When Y8C3NS4 (R-3m) is calculated with HISS, the mean density of states in a window of roughly ±0.4 eV centred on EF is 0.124 states/eV per atom. We ran HSE06 on the (100) facet of niobium chromium nitride (Nb4CrN5) (No. 87) (10.3 Å thick film) and found that its electron work function is 2.97 eV. We ran PBEsol on Nb4Sn3 (I4/mmm) (remark: without LO-TO splitting) and found that its highest phonon wavenumber at q = 0 (without LO–TO splitting) is 222 cm-1. We ran PBEsol on TaNb2Ir (P42/mmc) and found that its mean density of states in a window of roughly ±0.4 eV centred on EF is 0.700 states/eV per atom. We ran r2SCAN on the (100) facet of FePt2Ga intermetallic (No. 139) (5.8 Å thick film) and found that its calculated electronic band gap is 0.00 eV. When the (110) facet of WPd8 intermetallic (No. 139) (11.6 Å thick film) is calculated with r2SCAN, the electron work function is 4.77 eV. We ran PBEsol on the (110) facet of barium copper arsenide (BaCuAs) (No. 109) (6.2 Å thick film) and found that its surface energy σ is 0.61 J/m². We ran PBEsol on the (110) surface of NbMo3 (Fm-3m) (4.5 Å film) and found that its surface energy σ is 2.95 J/m².